compound; space group; functional; computed band gap Eg [eV]
IrTiMg2K4O6F6; I4/mmm; HSE06; 1.85
BaBiCuF7; P21/c; r2SCAN; 1.49